We ran rev-vdW-DF2 on the reaction Ta(CH3)NCl2* → Ta(CH3)Cl2* + N* on N-terminated ε-TaN(10-11) (remark: the saddle has no imaginary mode on a rigid slab) and found that its Ta-N distance in the transition state (breaking bond) is 3.41 Å, its net Bader charge on the adsorbate in the transition state is -1.20 e and its zero-point correction to the forward barrier is -0.01 eV.